Calculated properties

| compound | case | method | remark | mean cation Bader charge in cation plane 1 [e] | mean cation Bader charge in cation plane 2 [e] | mean cation Bader charge in cation plane 3 [e] | mean cation Bader charge in cation plane 4 [e] | mean cation Bader charge in cation plane 5 [e] | mean cation Bader charge in cation plane 6 [e] |
|---|---|---|---|---|---|---|---|---|---|
| (0001)-oriented wurtzite Al0.67Sc0.33N between short-circuited titanium-terminated TiN(111) electrodes | 8 cation planes thick, ordered alloy with zigzag chains of the rarer cation, rock-salt TiN strained to fit the film, abrupt single-domain model, with 1/3 H added for each outermost cation at its top interface, polarized away from the top interface, planes counted from the interface that the polarization points away from | r2SCAN+rVV10 | not checked against measurements; the electrode is strained by up to 5.6% | 2.18 | 2.23 | 2.23 | 2.23 | 2.23 | 2.23 |